First-principles data

## polar Pca2₁ Hf0.5Zr0.5O2 containing Ba on 6.25% of cation sites together with compensating O-site vacancies on 3.12% of O sites, (111) film, εxx = εyy = -2%, single SQS cell (Hf15Zr15Ba2O62)
DFT (r2SCAN) results
remark: not checked against measurements
unit-cell edge length a: 5.273 angstrom
unit-cell edge b: 5.019 angstrom
c-axis lattice parameter: 5.108 angstrom

## gas-phase reaction Ga(dmae) → Ga + dmae, dmae: 2-dimethylaminoethoxo
a collision-limit estimate on ωB97M(2)//PBE0-D3(BJ) results
remark: not checked against measurements
log10 of the upper-bound first-order rate constant (s⁻¹) in the high-pressure limit at 200 °C: -31.3
log10 of the upper-bound first-order rate constant (s⁻¹) in the high-pressure limit at 300 °C: -22.9
log10 of the upper-bound first-order rate constant (s⁻¹) in the high-pressure limit at 400 °C: -16.9

## reaction MoCp(CO)2(NO)* → Mo(cyclo[CCHCHCHCH])(CO)2(NO)* + H* on Mo(111)
optB88-vdW//rev-vdW-DF2 results
remark: the same calculation in rev-vdW-DF2 missed its lab check; the barrier may be too low, as DFT didn't follow the whole path; it probably has a faster way to split
transition-state energy relative to the adsorbed reactant: 1.03 eV
apparent activation energy relative to the gas-phase reactant: -4.29 eV

## tetragonal lead(II) titanate in P4mm, Cu substitutional on Ti (Cu(Ti))
hybrid DFT (HSE06) results
remark: this charge state isn't settled
shortest Cu–O bond length, q = +1: 1.94 angstrom
Δr(Cu) from the lattice site, q = +1: 0.13 angstrom
shortest Cu–O bond length, q = -1: 1.91 angstrom
Δr(Cu) from the lattice site, q = -1: 0.06 angstrom
shortest Cu–O bond length, q = -2: 2.01 angstrom
Δr(Cu) from the lattice site, q = -2: 0.03 angstrom

## gaseous As(CF3)3, name: tris(trifluoromethyl)arsine
ωB97M-V//ωB97X-D3(BJ) results
energy change of the cation on relaxation from the neutral geometry: -0.82 eV

## rutile germanium(IV) oxide, In substitutional on Ge (In(Ge)), defect charge -1, concentration 1e20 cm⁻³, carrier-phonon scattering not included
HSE06 (partly with r2SCAN force constants) + T-matrix and Boltzmann transport results
remark: the same calculation in r2SCAN missed its lab check on dopants that give free carriers; the defect's scattering is probably a little low
κL (⊥ c, 300 K): 34.4 W/mK
κph(300 K) along c: 56.1 W/mK

## aluminium in Fm-3m, Cu_Al–F_Al pair (with F off-center), supercell with 108 lattice sites
DFT (r2SCAN) results
remark: this method missed its lab check on indium's pairs in Cu and Ag; may include binding to the vacancy beside F; may not be converged with the k-mesh
binding energy of the lowest-energy configuration found (positive = attractive): 0.113 eV

## gas-phase reaction e + BBr2I → BBr2 + I⁺ + 2e
r2SCAN-D4//ωB97X-D3(BJ) results
remark: not checked against measurements
reaction threshold energy from thermochemistry at 0 K: 13.64 eV